- NiV2 (space group P-3m1, no. 164): HSE06 minimum optical phonon frequency ω_min at the Γ point (imaginary modes negative) 92.09 1/cm
- V2CuGa (space group P4/mmm): PET-OMat-S (machine-learned potential) minimum optical phonon frequency ω_min at the Γ point (imaginary modes negative) 172.3 1/cm